Computed values

When Rb2FeF5 (space group P4/mmm) is calculated with DFT-PBEsol, the computed band-gap energy is 1.16 eV.
When rhombohedral KAgCl₃ (space group #167) (-0.8% biaxial strain in the (0001) plane) is calculated with DFT-PBEsol, the computed band-gap energy is 0.00 eV.
We ran DFT-HSE06 on monoclinic Mg₄Zn₃CdSe₈ (space group #5) (+4.5% uniaxial strain along [001], other dimensions held) and found that its computed band-gap energy is 2.55 eV.
We ran DFT-r2SCAN on rhombohedral KTcCl₆ (space group #166) and found that its computed band-gap energy is 0.00 eV.
We ran DFT-PBEsol on CsLiTeBr4Cl2 (space group C2) (at 2 GPa) and found that its computed band-gap energy is 2.41 eV.
When triclinic C₁₁H₁₇NO₃ (space group #1) is calculated with r²SCAN+D3(BJ), the computed band-gap energy is 4.60 eV.
When orthorhombic YbFeO₃ (space group #62) is calculated with DFT-HSE06 (remark: doubtful), the computed band-gap energy is 1.22 eV. Measurements on it find an optical gap of 2.1 eV (orthorhombic).
When triclinic BiSb₃P₄Se₄ (space group #1) is calculated with HSE06+D3(BJ), the computed band-gap energy is 1.16 eV.
When FeAu2In (space group Pmmm) (+3% uniaxial strain along [100]) is calculated with DFT-HSE06, the computed band-gap energy is 0.00 eV.
We ran PBEsol0 on RbScO2 (space group R-3m) and found that its computed band-gap energy is 5.60 eV.
When monoclinic KAgGe₂H₆ (space group #6) is calculated with DFT-HSE06, the computed band-gap energy is 2.67 eV.
We ran DFT-PBEsol on TaV2Rh3Ni6 (space group C2/m) (+3% biaxial strain in the (100) plane) and found that its computed band-gap energy is 0.00 eV.
We ran r²SCAN+rVV10 on Zn4SbP3Br4 (space group Cm) (on the lattice of Zn4SbP3I4) (remark: doubtful: the gap is so narrow that the bands may be crossed or inverted) and found that its computed band-gap energy is 0.12 eV.
We ran r²SCAN+SOC on Ni9ZnBi2 (space group P4/mmm) and found that its computed band-gap energy is 0.00 eV.
We ran DFT-HSE06 on Ge6SnSe8 (space group R-3) and found that its computed band-gap energy is 0.87 eV.
We ran DFT-PBEsol on primitive-mixed CuAu Ag₂ZnSnS₄ (P-42m order with 67% unlike pairs) and found that its computed band-gap energy is 0.15 eV.